DFT results

Within r²SCAN on HSE06 geometries, interstitial nitrogen in beta-silicon nitride (space group No. 176) (charge 0, spin 1/2, about Cs symmetry, nucleus: Si with 4 N at 1.72 to 1.74 Å, 4.25 Å from the atom with the most spin, mean of 2 alike) (remark: the isotropic part lacks core polarization) is found to have an isotropic ²⁹Si hyperfine coupling a of -6.97 MHz and an axial ²⁹Si hyperfine coupling b (A∥ = a + 2b) of -0.77 MHz.
Interstitial yttrium in diamond cubic silicon (charge 0, spin 3/2, about Td symmetry, nucleus: Si with 4 Si at 2.35 Å, 9.73 Å from the atom with the most spin, mean of 12 alike) was studied in DD-PBE0 on HSE06 geometries (remark: the ground state is unsure; probably depends on the cell's size; the isotropic part lacks core polarization), where its isotropic ²⁹Si hyperfine coupling a equals -3.96 MHz and its axial ²⁹Si hyperfine coupling b (A∥ = a + 2b) equals -0.05 MHz.
The carbon vacancy in 3C-silicon carbide (space group No. 216) (3C polytype, charge +1, spin 1/2, about Cs symmetry, nucleus: Si with 3 C at 1.86 to 1.90 Å, 3.22 Å from the atom with the most spin, mean of 2 alike) was studied in DD-PBE0 on HSE06 geometries (remark: the isotropic part lacks core polarization), where its isotropic ²⁹Si hyperfine coupling a equals -115 MHz and its axial ²⁹Si hyperfine coupling b (A∥ = a + 2b) equals -16.6 MHz.
An oxygen divacancy in alpha-quartz silica (charge +1, spin 1/2, about C1 symmetry, nucleus: Si with 4 O at 1.58 to 1.81 Å, part of the defect, 4.85 Å from the atom with the most spin) was studied in DD-PBE0 on HSE06 geometries (remark: this charge is never the stable one; the isotropic part lacks core polarization), where its isotropic ²⁹Si hyperfine coupling a equals 0.08 MHz and its axial ²⁹Si hyperfine coupling b (A∥ = a + 2b) equals -0.17 MHz.